DFT results

- hexagonal GaN, Rh substitutional on Ga (RhGa), charge +1, spin 1/2, about C1 symmetry, nucleus: Ga with 4 N at 1.93 to 1.94 Å, 3.27 Å from the atom with the most spin: DD-PBE0 on HSE06 geometries (remark: the isotropic part lacks core polarization) Fermi contact term for ⁶⁹Ga 22.0 MHz, anisotropic part (A∥ − a_iso)/2 of the ⁶⁹Ga hyperfine interaction 4.09 MHz